DFT results

PET-OMat-S (machine-learned potential) gives W substituting for Ga in L12 Fe3Ga (Pm-3m) (1 in 8) a ΔE$_{sub}$ of 1.26 eV.
DFT (r2SCAN) gives an iron substitutional on palladium ($\mathrm{Fe_{Pd}}$) (site 2 of 2) in Pd$_2$Al (Pnma) (substituted fraction x = 1/16) a ΔE$_{sub}$ of 1.46 eV.
N12 gives a bismuth substitutional on molybdenum ($\mathrm{Bi_{Mo}}$) (site 1 of 3) in ordered W$_{0.25}$Mo$_{0.75}$S$_{0.25}$Se$_{1.75}$ (P3m1) (substituted fraction x = 1/12) (remark: doubtful: it includes the strain energy of another functional's geometry) a ΔE$_{sub}$ of 5.82 eV.
SevenNet-0 (machine-learned potential) predicts that a chlorine substitutional on oxygen ($\mathrm{Cl_{O}}$) (next to 2 Ru) in Ba$_2$TaRuO$_6$ (Cmmm) (substituted fraction x = 1/18) has a ΔE$_{sub}$ of 1.64 eV.